compound & symmetry & functional & result \\
\hline
Ca2NiO6Sb & P-1 & r2SCAN+U & oxygen 2p occupation number per atom 5.2; centre of gravity of the occupied O 2p states with respect to the top of the valence band -2.29 eV \\
Ca4RhAu2 & R-3m & r²SCAN & rhodium 4d occupation number per atom 9.0; Rh 4d-band center vs. E_F (occupied states) -1.60 eV; gold 5d occupation number per atom 9.8; Au 5d-band center vs. E_F (occupied states) -4.91 eV \\
Ho6Zn23 & Fm-3m & r²SCAN & holmium 5d occupation number per atom 2.9; Ho 5d-band center vs. E_F (occupied states) -2.07 eV; zinc 3d occupation number per atom 10; Zn 3d-band center vs. E_F (occupied states) -7.69 eV \\
IrSe2Y3 & Fddd & r²SCAN & yttrium 4d occupation number per atom 2.0; Y 4d-band center vs. E_F (occupied states) -3.10 eV; iridium 5d occupation number per atom 8.2; Ir 5d-band center vs. E_F (occupied states) -2.60 eV; selenium 4p occupation number per atom 4.7; Se 4p-band center vs. E_F (occupied states) -4.24 eV \\
Tutton salt Cs2Cr(SO4)2·6H2O & - & r2SCAN+U & cesium 5p occupation number per atom 6.0; centre of gravity of the occupied Cs 5p states with respect to the top of the valence band -8.77 eV; chromium 3d occupation number per atom 4.4; centre of gravity of the occupied Cr 3d states with respect to the top of the valence band -1.79 eV; hydrogen 1s occupation number per atom 0.3; centre of gravity of the occupied H 1s states with respect to the top of the valence band -9.89 eV \\
RbV3O6(SeO3)2 & P63 & r²SCAN & rubidium 4p occupation number per atom 6.0; centre of gravity of the occupied Rb 4p states with respect to the top of the valence band -8.62 eV; vanadium 3d occupation number per atom 2.9; centre of gravity of the occupied V 3d states with respect to the top of the valence band -3.20 eV; selenium 4p occupation number per atom 2.0; centre of gravity of the occupied Se 4p states with respect to the top of the valence band -4.80 eV \\
Ge2SnSr2 & P4/mbm & r²SCAN & tin 5s occupation number per atom 1.7; Sn 5s-band center vs. E_F (occupied states) -6.75 eV; tin 5p occupation number per atom 2.9; Sn 5p-band center vs. E_F (occupied states) -2.09 eV; germanium 4s occupation number per atom 1.6; Ge 4s-band center vs. E_F (occupied states) -8.02 eV \\
GeIn4MgSe8 & R3m & r2SCAN+rVV10 & indium 5s occupation number per atom 1.0; In 5s-band center vs. E_F (occupied states) -6.63 eV; indium 5p occupation number per atom 1.6; germanium 4s occupation number per atom 1.9; Ge 4s-band center vs. E_F (occupied states) -6.40 eV; germanium 4p occupation number per atom 1.9 \\
PdSbO4 & Cmmm & r²SCAN & oxygen 2p occupation number per atom 5.0; O 2p-band center vs. E_F (occupied states) -4.68 eV \\
Ag2In2S6Sn & C2/m & r²SCAN & silver 4d occupation number per atom 9.8; centre of gravity of the occupied Ag 4d states with respect to the top of the valence band -3.15 eV; indium 5s occupation number per atom 0.9; centre of gravity of the occupied In 5s states with respect to the top of the valence band -6.22 eV; indium 5p occupation number per atom 1.5; tin 5s occupation number per atom 1.2 \\
F6PaPb & Fm-3m & r²SCAN & lead 6s occupation number per atom 1.9; centre of gravity of the occupied Pb 6s states with respect to the top of the valence band -8.03 eV; lead 6p occupation number per atom 0.6; centre of gravity of the occupied Pb 6p states with respect to the top of the valence band -7.39 eV; protactinium 6d occupation number per atom 1.1; centre of gravity of the occupied Pa 6d states with respect to the top of the valence band -7.11 eV \\
CoGa5La3 & P-62m & r²SCAN & lanthanum 5d occupation number per atom 2.2; La 5d-band center vs. E_F (occupied states) -2.08 eV; lanthanum 4f occupation number per atom 0.2; La 4f-band center vs. E_F (occupied states) -1.31 eV; cobalt 3d occupation number per atom 7.9; Co 3d-band center vs. E_F (occupied states) -1.46 eV \\
CrFe5Pt6 & Cmmm & r²SCAN & chromium 3d occupation number per atom 4.9; Cr 3d-band center vs. E_F (occupied states) -2.46 eV; iron 3d occupation number per atom 6.5; Fe 3d-band center vs. E_F (occupied states) -3.38 eV; platinum 5d occupation number per atom 9.0; Pt 5d-band center vs. E_F (occupied states) -3.90 eV \\
CsCuF6Hg & Imma & r²SCAN & cesium 5p occupation number per atom 6.0; centre of gravity of the occupied Cs 5p states with respect to the top of the valence band -5.11 eV; copper 3d occupation number per atom 8.7; centre of gravity of the occupied Cu 3d states with respect to the top of the valence band -3.81 eV; mercury 5d occupation number per atom 9.9; centre of gravity of the occupied Hg 5d states with respect to the top of the valence band -3.93 eV \\
BaH6LaNa & P3 & r²SCAN & hydrogen 1s occupation number per atom 1.4; centre of gravity of the occupied H 1s states with respect to the top of the valence band -1.16 eV \\
CaLa2O6Sn & R-3 & r²SCAN & tin 5p occupation number per atom 0.8; centre of gravity of the occupied Sn 5p states with respect to the top of the valence band -3.23 eV; oxygen 2p occupation number per atom 5.0; centre of gravity of the occupied O 2p states with respect to the top of the valence band -1.51 eV \\
BaMgPt & P4/nmm & r²SCAN & barium 5p occupation number per atom 6.0; Ba 5p-band center vs. E_F (occupied states) -14.18 eV; platinum 5d occupation number per atom 9.5; Pt 5d-band center vs. E_F (occupied states) -3.10 eV \\
Sn2SrZn2 & P2_1/m & r²SCAN & zinc 3d occupation number per atom 10; Zn 3d-band center vs. E_F (occupied states) -7.89 eV; tin 5s occupation number per atom 1.7; Sn 5s-band center vs. E_F (occupied states) -7.64 eV; tin 5p occupation number per atom 3.7; Sn 5p-band center vs. E_F (occupied states) -2.88 eV \\
BBiO3 & P2_1/c & r²SCAN & bismuth 6s occupation number per atom 1.8; centre of gravity of the occupied Bi 6s states with respect to the top of the valence band -8.40 eV; bismuth 6p occupation number per atom 1.3; centre of gravity of the occupied Bi 6p states with respect to the top of the valence band -4.33 eV; boron 2p occupation number per atom 1.0; centre of gravity of the occupied B 2p states with respect to the top of the valence band -4.93 eV \\
NbO12Y6 & R-3 & r²SCAN & yttrium 4d occupation number per atom 1.2; centre of gravity of the occupied Y 4d states with respect to the top of the valence band -2.23 eV; niobium 4d occupation number per atom 2.5; centre of gravity of the occupied Nb 4d states with respect to the top of the valence band -3.48 eV; oxygen 2p occupation number per atom 4.9; centre of gravity of the occupied O 2p states with respect to the top of the valence band -1.69 eV \\
Ba6Bi3P & P2_1/c & r2SCAN+rVV10 & barium 5p occupation number per atom 6.0; centre of gravity of the occupied Ba 5p states with respect to the top of the valence band -13.39 eV; bismuth 6s occupation number per atom 1.8; centre of gravity of the occupied Bi 6s states with respect to the top of the valence band -9.21 eV; bismuth 6p occupation number per atom 4.9; centre of gravity of the occupied Bi 6p states with respect to the top of the valence band -0.68 eV \\
Nb2Ta3V & C2/m & r²SCAN & tantalum 5d occupation number per atom 4.0; Ta 5d-band center vs. E_F (occupied states) -1.81 eV; niobium 4d occupation number per atom 4.3; Nb 4d-band center vs. E_F (occupied states) -1.76 eV; vanadium 3d occupation number per atom 3.8; V 3d-band center vs. E_F (occupied states) -1.53 eV \\
InNi4Zr & F-43m & r²SCAN & indium 5p occupation number per atom 2.5; In 5p-band center vs. E_F (occupied states) -3.91 eV \\
CuGeS7Y3 & P6_3 & r²SCAN & sulfur 3p occupation number per atom 4.7; centre of gravity of the occupied S 3p states with respect to the top of the valence band -2.75 eV \\